Calculated properties

We ran MACE-MPA-0 (machine-learned potential) on the lutetium scandium niobium oxide Lu2ScNbO7 (space group Cmcm, orthorhombic) and found that its cell volume per atom is 12.5 Å³/atom.